DFT results

PET-MAD-S 1.6 (machine-learned potential) predicts that SrInAlGe2(11-20) (P3m1) (4.4 Å film) has a γ_surf of 0.74 J m-2.